Computed values

DFT-r2SCAN run on VAgOF₄ (space group P2₁/c), (111) slab finished: surface energy = 0.21 J/m2